When Nb$_{2}$YSi$_{2}$ [I4/mmm] is calculated with r2SCAN meta-GGA, the closest Si–Si contact distance is 2.38 angstrom, the NN Nb–Si separation is 2.65 angstrom and the NN Y–Si separation is 3.08 angstrom.
When MnPd5Si [P4/mmm] is calculated with r2SCAN meta-GGA, the NN Pd–Si separation is 2.43 angstrom and the NN Mn–Pd separation is 2.78 angstrom.